| compound | symmetry | method | result | experiment |
|---|---|---|---|---|
| monoclinic TaSrO<sub>2</sub>N | Cc | DFT-r2SCAN | refractive index for light polarized at θ = 55° from z and φ = 0° from x 2.279; n (E ∥ b) 2.468; n<sub>c</sub> 2.639 | - |
| SrAl2O4 | P63 | DFT-r2SCAN | refractive index for light polarized perpendicular to the c axis 1.664; n<sub>c</sub> 1.653 | SrAl2O4 (P21): refractive index 1.649 (at 589 nm, least principal value) |